Q: What does HSE06 hybrid DFT give for substitutional defect Ni_W in an unsupported 2H-WSe2 sheet one monolayer thick (remark: such sites, shapes and spins missed their lab check)?
A: The distance from the Ni atom to its nearest neighbour, Se (charge -1) is 2.52 Å, the Bader charge of the Ni atom (charge -1) is 0.63 e, the distance from the Ni atom to its nearest neighbour, Se (charge -2) is 2.30 Å and the Bader charge of the Ni atom (charge -2) is 0.35 e.